DFT results

Pd2Ni2AgIn5 (P3m1), neutral Ni-site vacancy (VNi) (site 2 of 2), supercell size: 30 atoms, reference: pure elements / r²SCAN / formation energy E_f: 0.32 eV
MoO3 (P1), neutral O-site vacancy (VO) (site 3 of 12), in the molybdenum-rich limit, using a cell of 32 atoms / r²SCAN / formation energy E_f: 1.03 eV
Ba2ZrMoO6 (I4/mmm), neutral Ba-site vacancy (VBa), supercell size: 30 atoms, reference: pure elements / GGA-PBEsol (remark: doubtful) / formation energy E_f: 3.79 eV
InGa3As2Sb2 (C2), neutral In-site vacancy (VIn), supercell size: 32 atoms, reference: pure elements / optPBE-vdW (remark: doubtful: it includes the strain energy of another functional's geometry) / formation energy E_f: 1.71 eV
Cs2CaH4 (I4/mmm), neutral Ca self-interstitial (Ca_{i}), supercell size: 35 atoms, reference: pure elements / r²SCAN / formation energy E_f: 2.73 eV
Sr3La4O9 (R3), neutral Sr antisite on the La site (SrLa) (site 2 of 4), supercell size: 32 atoms, reference: pure elements / GGA-PBEsol / formation energy E_f: 3.48 eV
MgZn2S3 (I-4m2), neutral Zn-on-Mg antisite, 30-atom cell, from the pure elements / PBEsol+D3(BJ) (remark: doubtful: it includes the strain energy of another functional's geometry) / formation energy E_f: 1.33 eV
CdGeTeO6 (P312), neutral Te self-interstitial (Te_{i}), supercell size: 27 atoms, reference: pure elements / LAK (remark: doubtful: it includes the strain energy of another functional's geometry) / formation energy E_f: 6.13 eV
Pt2CuAl6 (Immm), neutral Pt antisite on the Cu site (PtCu), supercell size: 36 atoms, reference: pure elements / r2SCAN+D3(BJ) / formation energy E_f: -2.30 eV
Ca2SnBiO6 (R3), neutral H in an interstitial position (H_{i}), supercell size: 30 atoms, reference: pure elements / GGA-PBEsol / formation energy E_f: 1.05 eV
Ti3AgAl4 (P2/m), neutral Ag vacancy, 32-atom cell, from the pure elements / GGA-PBEsol / formation energy E_f: 0.90 eV
Co2PdAl3 (P4/mmm), neutral Co-site vacancy (VCo), supercell size: 24 atoms, reference: pure elements / HSE (remark: doubtful: it includes the strain energy of another functional's geometry) / formation energy E_f: 1.34 eV
InGa6P2As5 (Cm), neutral Ga-site vacancy (VGa) (site 6 of 6), supercell size: 42 atoms, reference: pure elements / r2SCAN+D3(BJ) (remark: doubtful) / formation energy E_f: 3.77 eV
VRh3 (P63/mmc), neutral Rh-site vacancy (v_{Rh}), in the vanadium-rich limit, using a cell of 24 atoms / LDA (remark: doubtful: it includes the strain energy of another functional's geometry) / formation energy E_f: 2.51 eV
SnGe3O8 (P2/m), neutral O-site vacancy (VO) (site 3 of 4), supercell size: 48 atoms, reference: pure elements / r²SCAN / formation energy E_f: 5.19 eV
Ga2AlP2As (Pmm2), neutral Ga vacancy (site 4 of 4), 24-atom cell, from the pure elements / MACE-MPA-0 (machine-learned potential) / formation energy E_f: 3.74 eV